DFT results

With SevenNet-0 (machine-learned potential), we obtain for In2NAs(11-20) [R3m, no. 160] (7.7 Å thick layer) a surface energy per unit area of 0.2 J/m².
Calculations on a neutral Zr vacancy in ZrNCl [R-3m] (24-atom cell, from the pure elements) with PBE+D3(BJ) (remark: doubtful: the cells may be in different spin or electronic states, so their differences needn't come from the stated change) yield an E_form of 12.3 eV.
With PET-OMAD-S (machine-learned potential), we obtain for a neutral interstitial N atom in Ag (pure-element reservoirs, 27-atom supercell) an E_form of 3.2 eV.
With GGA-PBEsol, we obtain for Zn substituting for Al (site 1 of 2) in D022 TaAl3 [I4/mmm] (3.7% Zn) an a of 3.827 Å, a length of lattice vector c of 8.510 Å, an average nearest-neighbor distance at the 12-coordinate dopant site of 2.803 Å and a relative change in volume per atom of -0.091 %.
With r²SCAN, we obtain for a Ge substitutional on Al in TiNbRu4Al2 [R-3m, no. 166] (1/8 substitution) an a of 4.316 Å, a length of lattice vector c of 21.14 Å, an average nearest-neighbor distance at the 8-coordinate dopant site of 2.640 Å and a relative change in volume per atom of -0.011 %.
Calculations on S substituting for N (site 4 of 4) in In3GaN4 [P3m1] (1 in 16) with GGA-PBEsol yield a substitutional energy of 0.2 eV.
Calculations on the (100) surface of Ca2MgPtPd [Imm2] (6.5 Å film) with GGA-PBE yield an electronic DOS in a window of about ±0.2 eV centered on the Fermi energy of 0.457 states/eV per atom.
Calculations on TiSiGe(001) [P2/c, no. 13] (9.0 Å thick layer) with GGA-PBE yield an electron work function of 4.5 eV.
Calculations on Cu(111) (8.4 Å thick layer) with rSCAN yield an electron work function of 4.9 eV. In experiments on the (111) surface of Cu (Fm-3m), the work function is 4.9 eV (single crystal, (111) face, photoemission).
Calculations on MgSnAs2 [R3m, no. 160] with RPBE yield a min. optical phonon freq. at Γ (imag. as negative) of 48.05 cm⁻¹.
Calculations on B2 MnPd(110) [Pm-3m, no. 221] (13.0 Å thick layer) with GGA-PBEsol (remark: not the ground state) yield a ⟨d_NN⟩ of 2.628 Å, a height difference between the highest and lowest nuclei in the film of 10.94 Å and a minimum interatomic distance of 2.571 Å.
Calculations on a Rb substitutional on Cs in CsKAgGaF6 [F-43m, no. 216] (1/4 substitution) with GGA-PBE yield an a of 8.831 Å, an average nearest-neighbor distance at the 12-coordinate dopant site of 3.089 Å and a relative change in volume per atom of -0.792 %.